Computed values

Within PBEsol0, ordered SnS₁.₅Se₀.₅ [P1̄, #2] (-3.6% biaxial strain in the (001) plane, other dimensions held) is found to have a computed energy band gap of 1.81 eV.

ordered Ta₁.₅Nb₀.₅O₅ [Cm, #8] was studied in DD-PBE0, where its computed energy band gap equals 3.39 eV.

Within WC, NiVO4 [P2/c] (at 6 GPa) is found to have a computed energy band gap of 0.00 eV.

Within HSE06, ordered GeS₀.₅Se₁.₅ [Pm, #6] is found to have a computed energy band gap of 0.45 eV.

U₄Te₃O₄ [I4/mmm, #139] (+4.5% uniaxial strain along [001], other dimensions held) was studied in HSE06 (remark: doubtful), where its computed energy band gap equals 0.00 eV.

BaFeCoP2 [I-4m2] was studied in HISS, where its computed energy band gap equals 0.00 eV.

In₂AlP₃ [C2/m, #12] (+2.25% biaxial strain in the (001) plane) was studied in WC, where its computed energy band gap equals 0.00 eV.

Cd₃MgS₃Te [P3m1, #156] (at 4 GPa) was studied in HSE06, where its computed energy band gap equals 1.13 eV.